Relaxed structures from a DFT study of interstitial Al at the C core of the Lomer edge dislocation in SiC (F-43m)

They can include metastable forms and reference structures, such as a clean host or a free molecule. Learned potentials proposed many of the starting structures, and made any amorphous part.

The defect in the dipole's cell (AlC280Si280, charge +1), relaxed in r2SCAN:
561
Lattice="15.3561 -15.482 -1.5404 15.3562 15.482 1.5401 0 0 12.3218" pbc="T T T"
Si 15.363 -13.812 -0.001
C 17.001 -12.718 0
C 13.966 -12.64 0.002
Si 15.759 -9.393 0
Si 18.835 -9.438 -0.001
Si 12.749 -9.319 0.002
Si 9.732 -9.217 -0.001
C 14.285 -8.265 0
C 17.32 -8.3 -0.001
C 20.435 -8.344 -0.002
C 8.187 -8.21 0.001
C 11.273 -8.218 0.001
Si 6.651 -5.173 0.001
Si 9.723 -5.173 0.001
Si 12.728 -5.082 0
Si 15.719 -4.995 -0.001
Si 18.803 -4.95 -0.002
Si 21.948 -4.886 -0.008
Si 25.14 -4.886 -0.008
C 8.187 -4.186 0.001
C 5.183 -4.068 0
C 11.192 -4.069 0
C 14.153 -3.913 -0.001
C 17.198 -3.864 -0.003
C 20.325 -3.787 -0.005
C 26.763 -3.787 -0.005
C 23.544 -3.701 -0.012
Si 9.332 -1.05 0
Si 7.043 -1.049 0
Si 4.208 -0.681 -0.001
Si 12.166 -0.682 -0.001
Si 1.196 -0.585 -0.002
Si 15.179 -0.585 -0.002
Si 18.19 -0.523 -0.011
Si 28.897 -0.523 -0.011
Al 23.543 0.041 0.992
C 15.088 -14.904 1.536
Si 14.099 -11.555 1.543
Si 17.142 -11.627 1.541
C 18.772 -10.555 1.54
C 15.683 -10.484 1.542
Si 8.187 -7.196 1.542
Si 11.271 -7.197 1.543
Si 14.287 -7.2 1.542
Si 17.323 -7.192 1.54
Si 20.43 -7.201 1.538
Si 23.543 -7.202 1.538
C 6.642 -6.189 1.542
C 9.733 -6.189 1.542
C 12.775 -6.128 1.542
C 15.784 -6.084 1.541
C 18.863 -6.071 1.539
C 21.985 -6.026 1.537
Si 8.187 -3.184 1.541
Si 5.257 -3.026 1.542
Si 11.118 -3.027 1.541
Si 14.023 -2.83 1.541
Si 17.067 -2.769 1.541
Si 20.218 -2.673 1.529
Si 26.87 -2.673 1.529
Si 23.544 -2.631 1.529
C 6.774 -2.056 1.541
C 9.601 -2.057 1.541
C 3.942 -1.763 1.54
C 12.432 -1.763 1.54
C 15.44 -1.673 1.538
C 18.521 -1.61 1.534
C 28.566 -1.61 1.534
C 21.744 -1.423 1.519
C 25.343 -1.424 1.519
Si 6.25 1.436 1.54
Si 10.124 1.436 1.54
Si 3.077 1.601 1.54
Si 13.298 1.6 1.54
Si 16.368 1.67 1.539
Si 19.366 1.782 1.533
Si 27.721 1.782 1.533
Si 22.154 2.156 1.535
Si 24.933 2.155 1.535
C 8.187 2.412 1.54
C 4.798 2.659 1.539
C 11.577 2.659 1.539
C 14.73 2.764 1.54
C 17.765 2.842 1.542
C 23.544 3.292 1.523
Si 6.624 5.952 1.538
Si 9.75 5.952 1.539
Si 12.896 6.044 1.539
Si 15.972 6.088 1.54
Si 18.981 6.163 1.542
Si 21.999 6.265 1.54
C 8.187 7.122 1.538
C 11.296 7.137 1.538
C 14.41 7.181 1.539
C 17.446 7.217 1.541
C 20.458 7.264 1.541
Si 19.003 10.4 1.54
Si 12.928 10.531 1.538
Si 16.012 10.487 1.539
C 14.533 11.618 1.538
C 17.578 11.569 1.54
C 12.704 -10.362 1.552
C 20.622 3.095 1.564
C 26.465 3.095 1.564
C 22.714 1.059 3.031
C 24.373 1.059 3.032
Si 15.33 -13.819 3.079
C 13.929 -12.652 3.078
C 16.981 -12.723 3.079
Si 15.756 -9.394 3.082
Si 18.833 -9.438 3.08
Si 12.748 -9.317 3.089
Si 9.728 -9.22 3.084
C 14.284 -8.264 3.085
C 17.319 -8.301 3.08
C 20.435 -8.344 3.079
C 8.187 -8.209 3.083
C 11.27 -8.22 3.083
Si 6.651 -5.173 3.083
Si 9.723 -5.173 3.083
Si 12.728 -5.082 3.083
Si 15.721 -4.994 3.081
Si 18.807 -4.946 3.077
Si 21.951 -4.881 3.079
Si 25.136 -4.881 3.079
C 8.187 -4.186 3.082
C 5.183 -4.068 3.082
C 11.192 -4.069 3.082
C 14.155 -3.913 3.081
C 17.202 -3.862 3.081
C 20.331 -3.778 3.074
C 26.756 -3.778 3.074
C 23.544 -3.687 3.087
Si 7.04 -1.045 3.081
Si 9.335 -1.046 3.081
Si 4.189 -0.681 3.08
Si 12.185 -0.681 3.08
Si 1.146 -0.584 3.079
Si 15.229 -0.585 3.079
Si 18.322 -0.514 3.076
Si 28.765 -0.513 3.076
Si 21.482 -0.349 3.103
Si 25.605 -0.349 3.103
C 5.906 0.377 3.079
C 10.468 0.376 3.079
C 2.814 0.515 3.079
C 13.561 0.515 3.079
C 16.643 0.578 3.076
C 19.735 0.678 3.07
C 27.352 0.678 3.07
Si 8.187 3.582 3.08
Si 4.918 3.765 3.08
Si 11.457 3.765 3.08
Si 14.589 3.855 3.081
Si 17.632 3.927 3.084
Si 20.575 4.121 3.096
Si 26.512 4.121 3.096
Si 23.544 4.277 3.069
C 6.601 4.792 3.079
C 9.774 4.792 3.079
C 12.958 4.927 3.08
C 16.048 4.998 3.082
C 19.027 5.12 3.092
C 22.01 5.255 3.08
C 25.077 5.255 3.08
Si 11.301 8.281 3.079
Si 14.408 8.289 3.08
Si 17.444 8.282 3.082
Si 20.46 8.285 3.083
C 12.868 9.411 3.079
C 15.946 9.397 3.081
C 18.956 9.355 3.082
C 9.746 9.456 3.078
Si 14.664 12.713 3.081
Si 17.708 12.652 3.081
C 16.291 13.809 3.079
C 15.08 -14.906 4.619
Si 14.084 -11.564 4.62
Si 17.133 -11.63 4.619
C 18.767 -10.556 4.619
C 15.672 -10.49 4.619
C 12.681 -10.382 4.622
Si 8.187 -7.198 4.625
Si 11.268 -7.199 4.625
Si 14.288 -7.198 4.623
Si 17.324 -7.19 4.619
Si 20.433 -7.197 4.619
Si 23.543 -7.198 4.618
C 6.643 -6.189 4.624
C 9.732 -6.189 4.624
C 12.773 -6.129 4.623
C 15.786 -6.083 4.621
C 18.866 -6.067 4.618
C 21.987 -6.022 4.619
Si 8.187 -3.182 4.622
Si 5.255 -3.024 4.621
Si 11.12 -3.024 4.621
Si 14.031 -2.826 4.62
Si 17.081 -2.759 4.619
Si 20.236 -2.661 4.62
Si 26.851 -2.661 4.62
Si 23.544 -2.518 4.623
C 6.773 -2.054 4.621
C 9.602 -2.055 4.621
C 3.937 -1.762 4.62
C 12.438 -1.762 4.62
C 15.453 -1.671 4.619
C 18.544 -1.608 4.616
C 28.543 -1.608 4.616
C 21.754 -1.469 4.617
C 25.334 -1.469 4.617
Si 6.242 1.435 4.62
Si 10.132 1.435 4.62
Si 3.06 1.598 4.62
Si 13.314 1.598 4.62
Si 16.401 1.663 4.62
Si 19.42 1.762 4.622
Si 27.668 1.762 4.622
Si 22.248 2.083 4.623
Si 24.839 2.083 4.624
C 8.187 2.412 4.62
C 4.789 2.658 4.62
C 11.586 2.657 4.62
C 14.749 2.758 4.619
C 17.802 2.829 4.618
C 20.694 3.04 4.618
C 26.393 3.04 4.618
C 23.544 3.303 4.607
Si 6.624 5.952 4.62
Si 9.751 5.952 4.62
Si 12.898 6.043 4.62
Si 15.975 6.088 4.622
Si 18.983 6.165 4.629
Si 22.003 6.262 4.624
C 8.187 7.123 4.619
C 11.296 7.137 4.62
C 14.412 7.181 4.621
C 17.447 7.218 4.625
C 20.461 7.262 4.624
Si 19.003 10.4 4.623
Si 12.924 10.535 4.618
Si 16.01 10.488 4.622
C 14.529 11.62 4.621
C 17.576 11.569 4.622
Si 15.331 -13.818 6.16
C 13.93 -12.652 6.159
C 16.982 -12.723 6.159
Si 15.755 -9.395 6.158
Si 18.833 -9.437 6.158
Si 12.741 -9.326 6.162
Si 9.725 -9.23 6.17
C 14.279 -8.269 6.159
C 17.318 -8.301 6.157
C 20.435 -8.343 6.159
C 8.187 -8.214 6.165
C 11.266 -8.225 6.164
Si 6.651 -5.171 6.162
Si 9.724 -5.171 6.162
Si 12.73 -5.08 6.161
Si 15.725 -4.99 6.16
Si 18.812 -4.944 6.158
Si 21.961 -4.865 6.159
Si 25.126 -4.865 6.159
C 8.187 -4.184 6.162
C 5.182 -4.066 6.161
C 11.193 -4.067 6.161
C 14.158 -3.911 6.16
C 17.207 -3.858 6.158
C 20.331 -3.782 6.157
C 26.756 -3.782 6.157
C 23.544 -3.673 6.159
Si 7.039 -1.044 6.161
Si 9.336 -1.045 6.161
Si 4.186 -0.68 6.16
Si 12.189 -0.68 6.16
Si 1.139 -0.584 6.16
Si 15.236 -0.584 6.16
Si 18.337 -0.513 6.16
Si 28.75 -0.513 6.16
Si 21.533 -0.36 6.167
Si 25.554 -0.36 6.167
C 5.903 0.376 6.16
C 10.471 0.376 6.16
C 2.809 0.514 6.16
C 13.566 0.514 6.16
C 16.651 0.576 6.159
C 19.748 0.672 6.158
C 27.34 0.673 6.158
C 22.724 1.061 6.158
C 24.363 1.061 6.158
Si 8.187 3.582 6.16
Si 4.914 3.764 6.16
Si 11.461 3.764 6.16
Si 14.598 3.852 6.16
Si 17.647 3.917 6.161
Si 20.604 4.09 6.167
Si 26.483 4.091 6.167
Si 23.544 4.268 6.166
C 6.599 4.792 6.159
C 9.775 4.791 6.159
C 12.963 4.925 6.159
C 16.058 4.992 6.159
C 19.05 5.1 6.162
C 22.015 5.25 6.162
C 25.072 5.25 6.162
Si 11.298 8.285 6.159
Si 14.406 8.292 6.159
Si 17.443 8.284 6.163
Si 20.462 8.283 6.165
C 12.865 9.414 6.158
C 15.945 9.399 6.162
C 18.958 9.354 6.163
C 9.744 9.46 6.159
Si 14.65 12.723 6.16
Si 17.7 12.656 6.161
C 16.278 13.811 6.159
C 15.091 -14.903 7.701
Si 14.096 -11.557 7.696
Si 17.141 -11.627 7.698
C 18.772 -10.554 7.698
C 15.681 -10.485 7.697
C 12.689 -10.378 7.699
Si 8.187 -7.196 7.703
Si 11.27 -7.198 7.701
Si 14.287 -7.2 7.698
Si 17.324 -7.192 7.697
Si 20.434 -7.194 7.699
Si 23.543 -7.194 7.699
C 6.642 -6.188 7.701
C 9.732 -6.188 7.701
C 12.774 -6.128 7.7
C 15.784 -6.085 7.697
C 18.863 -6.071 7.696
C 21.989 -6.018 7.7
Si 8.187 -3.182 7.702
Si 5.255 -3.024 7.701
Si 11.12 -3.024 7.701
Si 14.03 -2.826 7.7
Si 17.081 -2.759 7.699
Si 20.24 -2.66 7.698
Si 26.847 -2.66 7.699
Si 23.544 -2.516 7.703
C 6.773 -2.054 7.701
C 9.602 -2.055 7.701
C 3.937 -1.762 7.701
C 12.438 -1.762 7.701
C 15.452 -1.671 7.7
C 18.543 -1.609 7.699
C 28.544 -1.609 7.699
C 21.757 -1.474 7.703
C 25.33 -1.474 7.703
Si 6.242 1.435 7.7
Si 10.132 1.435 7.7
Si 3.061 1.598 7.7
Si 13.314 1.598 7.7
Si 16.4 1.664 7.7
Si 19.421 1.759 7.701
Si 27.666 1.76 7.7
Si 22.251 2.074 7.719
Si 24.836 2.074 7.719
C 8.187 2.413 7.699
C 4.789 2.658 7.7
C 11.585 2.658 7.7
C 14.749 2.759 7.7
C 17.801 2.83 7.699
C 20.695 3.037 7.705
C 26.392 3.037 7.705
C 23.544 3.303 7.711
Si 6.624 5.954 7.699
Si 9.75 5.954 7.699
Si 12.897 6.044 7.699
Si 15.976 6.087 7.698
Si 18.989 6.156 7.702
Si 22.006 6.252 7.71
C 8.187 7.125 7.699
C 11.295 7.139 7.699
C 14.413 7.18 7.697
C 17.452 7.213 7.699
C 20.465 7.257 7.704
Si 19.001 10.403 7.701
Si 12.919 10.538 7.699
Si 16.006 10.492 7.7
C 14.524 11.624 7.699
C 17.573 11.571 7.7
Si 15.361 -13.812 9.238
C 17 -12.718 9.239
C 13.964 -12.639 9.236
Si 15.758 -9.394 9.238
Si 18.835 -9.437 9.238
Si 12.748 -9.32 9.238
Si 9.73 -9.22 9.243
C 14.284 -8.266 9.238
C 17.32 -8.3 9.238
C 20.436 -8.343 9.238
C 8.187 -8.21 9.243
C 11.272 -8.219 9.241
Si 6.651 -5.173 9.241
Si 9.723 -5.173 9.241
Si 12.728 -5.082 9.24
Si 15.72 -4.995 9.237
Si 18.806 -4.949 9.235
Si 21.957 -4.864 9.241
Si 25.13 -4.864 9.241
C 8.187 -4.186 9.241
C 5.183 -4.068 9.241
C 11.192 -4.068 9.241
C 14.154 -3.913 9.239
C 17.199 -3.865 9.235
C 20.321 -3.789 9.235
C 26.766 -3.789 9.235
C 23.544 -3.662 9.25
Si 7.04 -1.045 9.241
Si 9.335 -1.047 9.241
Si 4.19 -0.681 9.241
Si 12.184 -0.681 9.241
Si 1.148 -0.584 9.24
Si 15.227 -0.584 9.24
Si 18.323 -0.513 9.239
Si 28.764 -0.513 9.239
Si 21.516 -0.355 9.242
Si 25.572 -0.355 9.243
C 5.907 0.377 9.241
C 10.467 0.376 9.241
C 2.816 0.516 9.241
C 13.559 0.516 9.241
C 16.639 0.579 9.242
C 19.731 0.677 9.241
C 27.357 0.677 9.241
Si 8.187 3.583 9.239
Si 4.918 3.765 9.239
Si 11.457 3.765 9.239
Si 14.59 3.855 9.238
Si 17.634 3.925 9.236
Si 20.593 4.09 9.248
Si 26.494 4.09 9.248
C 6.601 4.793 9.239
C 9.774 4.792 9.239
C 12.959 4.927 9.239
C 16.05 4.997 9.237
C 19.041 5.104 9.24
Si 11.297 8.287 9.239
Si 14.407 8.29 9.237
Si 17.444 8.282 9.238
Si 20.461 8.284 9.241
C 12.868 9.411 9.236
C 15.946 9.397 9.237
C 18.957 9.354 9.24
C 9.742 9.464 9.24
Si 14.65 12.723 9.239
Si 17.7 12.656 9.24
C 16.279 13.811 9.24
C 22.723 1.052 9.269
C 24.364 1.052 9.269
Si 23.544 4.245 9.27
C 22.016 5.24 9.254
C 25.071 5.24 9.254
C 15.167 -14.898 10.781
Si 14.104 -11.553 10.778
Si 17.146 -11.625 10.78
C 18.775 -10.554 10.779
C 15.687 -10.483 10.78
C 12.701 -10.369 10.779
Si 8.187 -7.196 10.782
Si 11.272 -7.197 10.781
Si 14.287 -7.2 10.78
Si 17.323 -7.192 10.779
Si 20.431 -7.199 10.778
Si 23.543 -7.2 10.778
C 6.642 -6.188 10.782
C 9.733 -6.188 10.782
C 12.775 -6.128 10.781
C 15.784 -6.085 10.779
C 18.863 -6.071 10.778
C 21.985 -6.026 10.777
Si 8.187 -3.184 10.782
Si 5.258 -3.026 10.781
Si 11.117 -3.027 10.781
Si 14.02 -2.83 10.779
Si 17.059 -2.769 10.773
Si 20.205 -2.672 10.769
Si 26.882 -2.672 10.769
Si 23.544 -2.51 10.795
C 6.775 -2.055 10.781
C 9.601 -2.057 10.781
C 3.945 -1.763 10.781
C 12.43 -1.763 10.781
C 15.434 -1.673 10.78
C 18.505 -1.615 10.777
C 28.582 -1.615 10.777
C 21.674 -1.456 10.791
C 25.413 -1.456 10.791
Si 6.25 1.436 10.78
Si 10.124 1.436 10.78
Si 3.077 1.601 10.779
Si 13.298 1.601 10.779
Si 16.37 1.67 10.778
Si 19.368 1.779 10.768
Si 27.719 1.779 10.768
Si 22.214 2.053 10.826
Si 24.873 2.053 10.826
C 8.187 2.412 10.779
C 4.798 2.659 10.78
C 11.577 2.659 10.78
C 14.731 2.764 10.779
C 17.767 2.843 10.776
C 20.667 3.043 10.781
C 26.42 3.042 10.781
C 23.544 3.26 10.825
Si 6.625 5.954 10.779
Si 9.75 5.953 10.779
Si 12.896 6.044 10.779
Si 15.973 6.088 10.778
Si 18.983 6.162 10.778
Si 22 6.262 10.783
C 8.187 7.124 10.779
C 11.295 7.138 10.778
C 14.41 7.181 10.779
C 17.447 7.216 10.779
C 20.459 7.263 10.781
Si 19.003 10.4 10.78
Si 12.925 10.532 10.776
Si 16.011 10.487 10.777
C 14.532 11.617 10.775
C 17.577 11.569 10.779
Si 21.175 -0.332 12.277
Si 25.912 -0.332 12.278
C 5.917 0.377 12.321
C 10.457 0.377 12.321
C 2.843 0.517 12.321
C 13.531 0.517 12.321
C 16.564 0.584 12.321
C 19.516 0.683 12.306
C 27.571 0.683 12.306
Si 8.187 3.583 12.32
Si 4.92 3.766 12.32
Si 11.454 3.765 12.32
Si 14.585 3.856 12.32
Si 17.627 3.928 12.319
Si 20.579 4.109 12.316
Si 26.508 4.109 12.316
Si 23.544 4.279 12.321
C 6.602 4.792 12.32
C 9.773 4.792 12.32
C 12.956 4.928 12.32
C 16.044 4.999 12.321
C 19.029 5.113 12.319
C 22.007 5.255 12.323
C 25.08 5.255 12.323
Si 11.3 8.283 12.318
Si 14.408 8.29 12.32
Si 17.444 8.282 12.32
Si 20.459 8.285 12.322
C 12.868 9.411 12.319
C 15.946 9.397 12.319
C 18.956 9.355 12.321
C 9.746 9.456 12.317
Si 14.672 12.713 12.314
Si 17.711 12.652 12.319
C 16.297 13.809 12.32
C 22.206 1.084 12.394
C 24.881 1.083 12.394
